According to HSE06, Oᵢ in magnesium oxide (charge +1, spin 1/2, about C2h symmetry, nucleus: Mg with 6 O at 1.97 to 2.12 Å, 2.12 Å from the atom with the most spin, mean of 2 alike) has a quadrupole coupling eQVzz/h of ²⁵Mg of 2.59 MHz, a field-gradient asymmetry η of 0.37, a net spin on the atom (in its Voronoi cell) of 0.001 electrons, a net s spin on the atom (in its PAW sphere) of -0.001 electrons and a net d spin on the atom (in its PAW sphere) of 0.001 electrons.